## monoclinic PdNi3Ge4 (space group Pm), uniaxially strained by -1.5% along [001]
PBEsol results
density of states within about 0.2 eV of the Fermi energy: 0.284 states/eV per atom
E(ε) − E(0): 1.320 meV per atom
uniaxial stress (tension positive): -1.918 GPa

## Au3Ag2 (space group P4/mmm)
PBE results
density of states within about 0.2 eV of the Fermi energy: 0.267 states/eV per atom

## Ti2Nb2Co5Ni (space group P4/mmm)
LDA results
density of states within about 0.2 eV of the Fermi energy: 1.369 states/eV per atom
spin polarization around the Fermi energy: -3.16 %
maximum local spin moment: 0.684 μ_B

## Co2Fe (space group I4/mmm)
LDA results
density of states within about 0.2 eV of the Fermi energy: 0.817 states/eV per atom
average electron speed at the Fermi level: 3.667 10⁵ m/s
spin polarization around the Fermi energy: -52.92 %
maximum local spin moment: 2.549 μ_B

## orthorhombic ordered HfSi0.5Ge0.5 (space group Pmmm)
PBE results
density of states within about 0.2 eV of the Fermi energy: 0.448 states/eV per atom

## monoclinic ordered GaTe0.5Se0.5 (space group Cm)
LDA+SOC results
density of states within about 0.2 eV of the Fermi energy: 0.023 states/eV per atom

## hexagonal Ru5Pt3 (space group P-6m2), -2% (0001) biaxial strain
PBEsol results
density of states within about 0.2 eV of the Fermi energy: 1.026 states/eV per atom
E(ε) − E(0): 22.97 meV per atom
mean biaxial stress (tension positive): -14.07 GPa

## MoNbSi2 (space group R-3m), on the lattice of TaNbSi2
revTPSS results
density of states within about 0.2 eV of the Fermi energy: 0.938 states/eV per atom
average electron speed at the Fermi level: 3.736 10⁵ m/s

## rhombohedral Al2Se2Te (space group R3m)
r2SCAN+D4 results
density of states within about 0.2 eV of the Fermi energy: 0.193 states/eV per atom

## ZrCrN2 (space group P-6m2)
PBE results
remark: not the ground state
density of states within about 0.2 eV of the Fermi energy: 0.458 states/eV per atom
average electron speed at the Fermi level: 4.040 10⁵ m/s
spin polarization around the Fermi energy: 19.11 %
maximum local spin moment: 2.774 μ_B

## zincblende gallium bismuthide, uniaxially strained by -0.5% along [110]
PBEsol results
density of states within about 0.2 eV of the Fermi energy: 0.095 states/eV per atom
E(ε) − E(0): 0.148 meV per atom
uniaxial stress (tension positive): -0.269 GPa

## rocksalt zinc sulfide (space group Fm-3m)
LDA results
remark: doubtful
density of states within about 0.2 eV of the Fermi energy: 0.158 states/eV per atom

## rhombohedral TiScO3 (space group R3c)
LDA results
density of states within about 0.2 eV of the Fermi energy: 0.675 states/eV per atom
spin polarization around the Fermi energy: -3.70 %
maximum local spin moment: 0.166 μ_B

## NbReSe4 (space group P-6m2)
vdW-DF-cx results
density of states within about 0.2 eV of the Fermi energy: 0.753 states/eV per atom

## VTaSi4 (space group C2/m)
r2SCAN results
remark: doubtful: the average over energy may be far from the value at the Fermi level itself, and can even change the other way
density of states within about 0.2 eV of the Fermi energy: 0.315 states/eV per atom

## HfZrAs2Br2, sheet
PBE results
remark: doubtful
density of states within about 0.2 eV of the Fermi energy: 0.205 states/eV per atom

## CaCu5-type YNi5
RPBE results
density of states within about 0.2 eV of the Fermi energy: 0.992 states/eV per atom
spin polarization around the Fermi energy: -39.08 %
maximum local spin moment: 0.363 μ_B

## monoclinic ordered CeCl1.5Br1.5 (space group Pm)
PBE results
density of states within about 0.2 eV of the Fermi energy: 1.515 states/eV per atom
spin polarization around the Fermi energy: 100 %
maximum local spin moment: 0.986 μ_B

## orthorhombic Ag2YTe2F (space group Cmmm), same cell size and shape as Na2YTe2F
MS2 results
density of states within about 0.2 eV of the Fermi energy: 0.175 states/eV per atom

## hexagonal tantalum nitride (space group P-62m), +1.5% biaxial strain in (10-10), no Poisson relaxation
PBEsol results
density of states within about 0.2 eV of the Fermi energy: 0.102 states/eV per atom
E(ε) − E(0): 12.34 meV per atom
mean biaxial stress (tension positive): 11.28 GPa

## orthorhombic BaPb (space group Cmcm)
PBE results
density of states within about 0.2 eV of the Fermi energy: 0.413 states/eV per atom

## VPtTe4 (space group P2/m)
LDA results
density of states within about 0.2 eV of the Fermi energy: 0.658 states/eV per atom
spin polarization around the Fermi energy: 47.79 %
maximum local spin moment: 1.419 μ_B

## rhombohedral Fe2CoNi (space group R-3m)
LDA results
density of states within about 0.2 eV of the Fermi energy: 1.405 states/eV per atom
average electron speed at the Fermi level: 2.296 10⁵ m/s
spin polarization around the Fermi energy: -30.01 %
maximum local spin moment: 2.234 μ_B

## tetragonal Zr3Nb2C5 (space group I4/mmm)
revPBE results
density of states within about 0.2 eV of the Fermi energy: 0.300 states/eV per atom